DFT results

| Compound | Symmetry | System | Functional | Remark | Result |
|---|---|---|---|---|---|
| BaYPd2Ga2 | P-3m1 | (11-20) surface, 4.5 Å film | r2SCAN meta-GGA | - | mean NN distance 2.732 Å; height difference between the highest and lowest nuclei in the film 2.622 Å; shortest interatomic contact 2.542 Å |
| La2Pd6SnGe | C2/m | - | r2SCAN meta-GGA | - | calculated E_g 0.0 eV |
| Zr2Co2Cu | P4/mbm | (100) surface, 13.2 Å film | GGA-PBEsol | - | surface formation energy 2.2 J m⁻² |
| Ti₄BN₂ | Cmcm, orthorhombic | point defect Va(Ti)⁰ (next to 3 N), 42-atom cell, μ_i = μ_i(pure element) | HSE06 hybrid DFT | doubtful: it includes the strain energy of another functional's geometry | defect formation enthalpy ΔH_f 4.4 eV |
| β-Nb2C | P-31m | (11-20) surface, 8.1 Å film | GGA-PBEsol | - | surface formation energy 3.5 J m⁻² |
| CuPd₁₂Sb₃ | P4/mmm, tetragonal | point defect Cu(Sb)⁰ (site 1 of 2), cell size N_atoms = 32 | r2SCAN meta-GGA | - | mean outward NN displacement Δr around the defect -0.024 Å; maximum host-atom displacement Δr_max 0.156 Å |
| B2CS | I-42d | - | GGA-PBEsol | - | C13 108.1 GPa; C33 478.5 GPa; C44 249.2 GPa; ν_H 0.130; polycrystalline P-wave velocity 12.79 km s⁻¹; polycrystalline transverse sound velocity 8.340 km s⁻¹ |
| Au₃Pd₈ | - | (100)-oriented film, ~8 Å thick ({510} of the parent cubic lattice), outermost Pd replaced by Ni | HSE06 hybrid DFT | - | calculated E_g 0.0 eV |
| SnBe₃Ru₈Cr₄ | Pm3̄m, cubic | - | GGA-PBEsol | - | mean density of states in a window of roughly ±0.4 eV centred on E_F 0.788 states/eV per atom; spin polarization near the Fermi level 43.47 %; largest on-site spin moment 1.031 μB; magnetocrystalline anisotropy energy (positive for an easy axis) 0.000 meV per atom; K_u 0.000 MJ/m³; orbital magnetic moment of the most magnetic element 0.005 μB |
| PdCo₆ | R3̄m, rhombohedral | - | optPBE-vdW | - | mean density of states in a window of roughly ±0.4 eV centred on E_F 1.143 states/eV per atom; spin polarization near the Fermi level -66.55 %; largest on-site spin moment 1.718 μB |
| ordered GaTe₀.₅S₀.₅ | C2/m, monoclinic | - | rVV10 | doubtful: the gap is so narrow that the bands may be inverted | harmonic mean of the directional hole effective masses 0.126 m0 |
| IrSrBN | P4/nmm, tetragonal | point defect P(N), substituted fraction x = 1/8 | GGA-PBEsol | - | mean density of states in a window of roughly ±0.4 eV centred on E_F 0.486 states/eV per atom |
| LuYCl₃F₃ | Fmm2, orthorhombic | - | PET-MAD-S 1.6 (machine-learned potential) | - | average volume per atom 27 Å³ per atom |
| CoFeN₂ | P4̄m2, tetragonal | - | PBEsol+DMFT | - | maximum dynamically screened moment of a d shell in the paramagnetic state 0.302 μB; highest instantaneous on-site magnetic moment of the d electrons 1.852 μB; ratio of the quasiparticle effective mass to the band mass 1.494 |
| Ta3Mo2 | I4/mmm | (110) surface, 4.5 Å film | HSE06 hybrid DFT | - | calculated E_g 0.0 eV |
| Sn₅CdTe₆ | C2/m, monoclinic | point defect Va(Sn)⁰ (site 2 of 3), cell size N_atoms = 36 | GGA-PBEsol | - | calculated E_LUMO − E_HOMO 0.000 eV |
| Hf₄C₂AsTe | P6̄m2, hexagonal | point defect Zr(Hf) (site 1 of 2), substituted fraction x = 1/16 | r2SCAN meta-GGA | - | a-axis lattice constant 3.475 Å; unit-cell edge length c 12.77 Å; mean dopant–neighbour distance over the 3 closest atoms 2.366 Å; volumetric strain based on volume per atom 0.258 % |
| AlTaSi | - | (0001)-oriented film, approx. thickness 11 Å, In instead of the outermost Al | HSE06 hybrid DFT | - | vacuum work function 4.2 eV |
| ZrBaN₂ | - | (100)-oriented film, with a thickness of about 10 Å | vdW-DF3-opt1 | - | E_vac − E_CBM 1.8 eV |
| ordered Ru₅Si₀.₅Ge₀.₅ | C2/m, monoclinic | - | LAK | doubtful: it includes the strain energy of another functional's geometry | mixing enthalpy with respect to Cmmm Ru₅Ge and Cmmm Ru₅Si 2.088 meV per atom |
| VAgSrTe₃ (010) | P2₁/m, monoclinic | slab thickness = 8.4 Å | HSE06 hybrid DFT | - | largest on-site spin moment 2.178 μB |
| RuLaGe | P4/nmm, tetragonal | - | r²SCAN+SOC | - | calculated E_g 0.0 eV |
| AlAuAg₄Cu₃ | Cm, monoclinic | - | PET-OMat-S (machine-learned potential) | - | average volume per atom 16 Å³ per atom |
| TlKCl₂ (110) | Fm3̄m, cubic | slab thickness = 8.0 Å | DFT-LDA | - | calculated E_g 3.1 eV |
| Pt₅Fe₄Nb (101) | P4/mmm, tetragonal | slab thickness = 10.8 Å | r2SCAN meta-GGA | - | surface formation energy 2.2 J m⁻² |
| C-type lutetium pyrosilicate | - | point defect Mo(Si), substituted fraction x = 1/6 | HSE06 hybrid DFT | - | a-axis lattice constant 6.734 Å; length of lattice vector b 8.951 Å; unit-cell edge length c 4.848 Å; mean dopant–neighbour distance over the 4 closest atoms 1.891 Å; volumetric strain based on volume per atom 2.993 % |
| In₂Hf₆N (0001) | P3̄m1, trigonal | slab thickness = 20.4 Å | vdW-DF3-opt2 | doubtful: it includes the strain energy of another functional's geometry | surface formation energy 1.9 J m⁻² |
| Hf4SnSe9Te | Cm | sheet, 1 layer | HSE06+D3 | - | E_vac − E_CBM 5.2 eV |
| BaSr2Cu | R-3m | - | r2SCAN meta-GGA | - | average volume per atom 47 Å³ per atom |
| SrSiAs₂ | - | (110)-oriented film, about 10 Å thick, orientation given in the ordered crystal's axes, with bismuth in place of the outermost arsenic | r2SCAN meta-GGA | - | calculated minimum direct band gap 1.286 eV |
| NiNbTe₅ | Cmcm, orthorhombic | free-standing 2D crystal, 2-layer-thick film | BEEF-vdW | doubtful | vacuum work function 4.9 eV |
| TaMoSe3Te | Pmm2 | neutral Te vacancy, 24-atom cell, from the pure elements | optB86b-vdW | doubtful: it includes the strain energy of another functional's geometry | defect formation enthalpy ΔH_f 2.3 eV |